Calculated properties

Compound & Case & Functional & Remark & Shortest distance from the molecule's H to the surface's O [angstrom] & net charge of the adsorbed molecule by Bader charge analysis [e] \\
\hline
AlN(0001), with NH2 on three in four of the top Al atoms and NH3 on the rest, carrying the product of Mo(MeCp)(CO)2(NO) → Mo(MeCp)(CO)(NO)* + CO & H2 adsorbed, in-plane cell area 1.00 nm² & r²SCAN+rVV10 & the polar slab has an unscreened field & 2.86 & 0.00 \\
Cu2O(100) with 5.6 bridging OH per nm² (a model of copper's native oxide), carrying the product of CoCp(CO)2 → C7H4CoO2* + H* (by C-H scission) & H2 adsorbed, 1.43 nm² cell & r²SCAN+rVV10 & the precursor's own reaction is doubtful & 2.54 & 0.00 \\